{"formula": "silanol-terminated SiO2 (α-cristobalite, (101) face) with 4.9 single ≡Si–OH sites per nm²", "case": "intact adsorbed Ti(OEt)4, coverage 0.61 per nm²", "xc": "r2SCAN on r2SCAN+rVV10 geometries", "vacuum level (VL) shift due to the adsorbate, referenced to the adsorbate-free surface [eV]": -0.25}
{"formula": "clean β-Si3N4(0001) surface", "case": "intact adsorbed HBr, coverage 0.67 per nm²", "xc": "r2SCAN on r2SCAN+rVV10 geometries", "remark": "the surface is metastable, as it has a lower form; at best metastable, as a reacted form is lower", "vacuum level (VL) shift due to the adsorbate, referenced to the adsorbate-free surface [eV]": -0.58}
{"formula": "pristine α-Al2O3(0001)", "case": "intact adsorbed GaMe3, coverage 0.73 per nm²", "xc": "r2SCAN on r2SCAN+rVV10 geometries", "remark": "at best metastable, as a reacted form is lower", "vacuum level (VL) shift due to the adsorbate, referenced to the adsorbate-free surface [eV]": -0.41}
{"formula": "clean Si(100)-p(2×2) surface with asymmetric dimers", "case": "reacted BF3 (split into BF2 (on Si) and F (on Si)), coverage 0.85 per nm²", "xc": "r2SCAN on r2SCAN+rVV10 geometries", "remark": "other products may be lower", "vacuum level (VL) shift due to the adsorbate, referenced to the adsorbate-free surface [eV]": 0.30}